First-principles data

We ran LDA on r2SCAN geometries on the (111) CTB in SiC [F-43m] (a rotation twin, with 10×10²⁰ free electrons per cm³) (remark: not checked against measurements) and found that its planar fault energy is 31.8 mJ/m².